Simulation summary

[DFT-HSE06] Mg2Pb3GeSn2S8 (C2/m): computed direct gap Eg,dir = 0.387 eV
[MACE-MPA-0 (machine-learned potential)] LiLuNiSi (F-43m), cell parameters taken from LiScNiSi: polycrystalline shear modulus in the Voigt-Reuss-Hill approximation = 93.39 GPa, modulus of elasticity (Hill average) = 235.7 GPa, elastic constant C11 = 274.1 GPa, elastic constant C12 = 110.7 GPa, elastic constant C44 = 102.1 GPa, Voigt-Reuss-Hill Poisson ratio ν_VRH = 0.262